We ran DFT (r2SCAN) on Zr$_3$IrCoNiAl$_3$ in P$\bar{6}$ (+2.4% biaxial strain in the (0001) plane) and found that its density of states within about 0.2 eV of the Fermi level is 0.471 states/eV per atom and its mean in-plane stress, positive in tension is 2.710 GPa.

When InAlPSb in P2$_1$/m is calculated with TPSS, the density of states within about 0.2 eV of the Fermi level is 0.311 states/eV per atom.

When Pt$_7$Cu in Fm$\bar{3}$m (+2% uniaxial strain along [111], other dimensions held) is calculated with DFT (r2SCAN), the density of states within about 0.2 eV of the Fermi level is 1.222 states/eV per atom, the energy relative to the unstrained cell is 6.636 meV/atom and the uniaxial stress, positive in tension is 6.997 GPa.

When FeNi$_2$Au in R$\bar{3}$m (-0.75% biaxial strain in the (0001) plane) is calculated with DFT (PBEsol), the density of states within about 0.2 eV of the Fermi level is 0.887 states/eV per atom, the mean Fermi velocity is 3.725 10⁵ m/s, the spin polarisation near the Fermi level is -61.72 %, the largest spin moment on one atom is 2.671 μB, the energy relative to the unstrained cell is 1.423 meV/atom and the mean in-plane stress, positive in tension is -2.568 GPa.

We ran hybrid DFT (HSE06) on SrCuS$_2$ in Cmcm and found that its density of states within about 0.2 eV of the Fermi level is 0.103 states/eV per atom.

We ran hybrid DFT (HSE06) on ZrMoNi$_2$Si$_4$ in P4mm and found that its density of states within about 0.2 eV of the Fermi level is 0.360 states/eV per atom.

We ran r2SCAN+SOC on Nb$_2$Ti$_3$V$_4$ in P$\bar{3}$m1 (+2% biaxial strain in the (0001) plane) and found that its density of states within about 0.2 eV of the Fermi level is 1.084 states/eV per atom, its energy relative to the unstrained cell is 7.121 meV/atom and its mean in-plane stress, positive in tension is 3.732 GPa.

We ran hybrid DFT (HSE06) on L10 NiFe (+2.25% shear strain between [100] and [001]) and found that its density of states within about 0.2 eV of the Fermi level is 0.370 states/eV per atom, its spin polarisation near the Fermi level is -48.74 % and its largest spin moment on one atom is 3.036 μB. Measurements on unstrained Fe0.5Ni0.5 (alloy, Fm-3m) find an ordered moment of 2.54 μB (single crystal, for Fe, 300 K, disordered, neutron scattering).

When tetragonal NbCoMnSi₂ in I4̄m2 is calculated with SOGGA (remark: not the ground state), the density of states within about 0.2 eV of the Fermi level is 0.874 states/eV per atom, the spin polarisation near the Fermi level is -53.57 % and the largest spin moment on one atom is 1.734 μB.

When CoAuAl in F$\bar{4}$3m is calculated with DFT (PBEsol) (remark: not the ground state), the density of states within about 0.2 eV of the Fermi level is 1.752 states/eV per atom, the mean Fermi velocity is 1.786 10⁵ m/s, the spin polarisation near the Fermi level is -73.92 % and the largest spin moment on one atom is 1.409 μB.

When TiTa$_2$NiSi$_4$ in Pmm2 (at 3 GPa) is calculated with DFT (LDA), the density of states within about 0.2 eV of the Fermi level is 0.665 states/eV per atom.

When Hf$_5$AlRh$_4$ in P4/mmm (at 4.5 GPa) is calculated with DFT (PBEsol), the density of states within about 0.2 eV of the Fermi level is 0.775 states/eV per atom.

We ran TPSS on NbPtS$_2$Se$_2$ in Pm (at 2 GPa) and found that its density of states within about 0.2 eV of the Fermi level is 0.488 states/eV per atom.

We ran vdW-DF-cx on La$_4$Ir$_3$Zn in Pmm2 and found that its density of states within about 0.2 eV of the Fermi level is 0.643 states/eV per atom.

We ran optB88-vdW on TaTiCo$_3$Cu in R3m (+2.4% uniaxial strain along [0001], other dimensions held) and found that its density of states within about 0.2 eV of the Fermi level is 1.363 states/eV per atom.

When TiPt$_3$Al$_5$ in Imm2 (+2% uniaxial strain along [100]) is calculated with DFT (r2SCAN), the density of states within about 0.2 eV of the Fermi level is 0.534 states/eV per atom, the energy relative to the unstrained cell is 3.139 meV/atom and the uniaxial stress, positive in tension is 3.156 GPa.

We ran DFT (LDA) on ZrSnSSe$_3$ in Cm and found that its density of states within about 0.2 eV of the Fermi level is 0.250 states/eV per atom.

We ran DFT (PBEsol) on Ta2Ni3 in P4/nmm (-1% biaxial strain in the (001) plane) and found that its density of states within about 0.2 eV of the Fermi level is 0.500 states/eV per atom, its energy relative to the unstrained cell is 3.184 meV/atom and its mean in-plane stress, positive in tension is -3.798 GPa.

When Pt$_4$PdNi in Cmmm is calculated with SOGGA, the density of states within about 0.2 eV of the Fermi level is 1.307 states/eV per atom, the spin polarisation near the Fermi level is -16.56 % and the largest spin moment on one atom is 0.818 μB.

We ran r2SCAN+rVV10 on chromous sulfide in P6$_3$/mmc (remark: not the ground state) and found that its density of states within about 0.2 eV of the Fermi level is 0.420 states/eV per atom, its mean Fermi velocity is 2.889 10⁵ m/s, its spin polarisation near the Fermi level is 70.46 % and its largest spin moment on one atom is 3.813 μB. Experimentally, CrS (monoclinic, C2/c) has an ordered moment of 3.4 μB (for Cr, neutron diffraction).

When HfSb in R3m is calculated with DFT (PBEsol), the density of states within about 0.2 eV of the Fermi level is 0.339 states/eV per atom, the mean Fermi velocity is 3.008 10⁵ m/s and the energy relative to the P63/mmc structure is 46.14 meV/atom.

When AgZn$_5$ in P4/mmm is calculated with hybrid DFT (HSE06), the density of states within about 0.2 eV of the Fermi level is 0.229 states/eV per atom and the energy relative to the P-62m structure is 51.69 meV/atom.

When SrCu in Pm$\bar{3}$m is calculated with DFT (PBEsol), the density of states within about 0.2 eV of the Fermi level is 0.787 states/eV per atom, the mean Fermi velocity is 5.859 10⁵ m/s, the shear modulus (Hill average) is 18.80 GPa, the Young's modulus (Hill average) is 47.59 GPa, the energy relative to the P63/mmc structure is 168.0 meV/atom and the Poisson's ratio (Hill average) is 0.266.

When CoPdAu2Sn4 in C2/m (-0.8% biaxial strain in the (100) plane) is calculated with DFT (PBEsol), the density of states within about 0.2 eV of the Fermi level is 0.520 states/eV per atom, the energy relative to the unstrained cell is 1.494 meV/atom and the mean in-plane stress, positive in tension is -1.464 GPa.

We ran PBEsol+SOC on UAgCu$_4$ in F$\bar{4}$3m (remark: not the ground state) and found that its density of states within about 0.2 eV of the Fermi level is 1.348 states/eV per atom, its largest spin moment on one atom is 1.112 μB and its largest orbital moment on one atom, in size is 2.463 μB.

We ran DFT (PBEsol) on HfV$_2$NiSi$_4$ in Pm and found that its density of states within about 0.2 eV of the Fermi level is 0.634 states/eV per atom.

When Sc6In2N in Fm-3m is calculated with DFT (PBEsol), the density of states within about 0.2 eV of the Fermi level is 0.885 states/eV per atom, the shear modulus (Hill average) is 54.44 GPa, the Young's modulus (Hill average) is 133.5 GPa, the elastic constant C11 is 134.5 GPa, the elastic constant C12 is 54.68 GPa and the elastic constant C44 is 67.04 GPa.

We ran DFT (PBEsol) on SbB3P3As in Cm and found that its density of states within about 0.2 eV of the Fermi level is 0.214 states/eV per atom.

When yttrium monotelluride in P6$_3$/mmc (on the lattice of ScTe) is calculated with DFT (r2SCAN) (remark: doubtful), the density of states within about 0.2 eV of the Fermi level is 0.365 states/eV per atom.

When Re$_6$CoNi in P$\bar{6}$m2 is calculated with MGGAC, the density of states within about 0.2 eV of the Fermi level is 0.787 states/eV per atom.

We ran PBEsol+D3(BJ) on Sb$_2$Ga$_2$SSe$_5$ in P$\bar{3}$m1 (+0.5% uniaxial strain along [11-20]) and found that its density of states within about 0.2 eV of the Fermi level is 0.178 states/eV per atom.

When V$_5$Mo in P$\bar{3}$m1 is calculated with MS0, the density of states within about 0.2 eV of the Fermi level is 1.354 states/eV per atom.